With AM05, we obtain for monoclinic CsAgO₂ (space group C2/c) a calculated smallest direct gap of 1.465 eV.